Calculations on diffusion of the Si self-interstitial along the coincidence interface of tetragonal MoSi2(110) with N-terminated wurtzite AlN(000-1) (matched at 4:9 surface cells, rotated by 0.1°, AlN strained by -2.8% and -3.1%) with r2SCAN (remark: this method missed its lab check; an idealized interface) yield a migration barrier in the easiest direction minus the bulk's, plus the segregation energy of -3.84 eV. Calculations on diffusion of the Rh self-interstitial along the Σ3 (112)[1-10] symmetric tilt grain boundary in CsCl-type RhAl with PBEsol (remark: not checked against measurements) yield a migration barrier in the easiest direction minus the bulk's, plus the segregation energy of -2.10 eV. With RPBE, we obtain for diffusion of the pair of substitutional Ag and a vacancy on Si sites along the (114)[1-10] symmetric tilt grain boundary in C11b WSi2 (remark: not checked against measurements; may be too low, as the bulk's cell is small) a migration barrier in the easiest direction minus the bulk's, plus the segregation energy of -2.55 eV.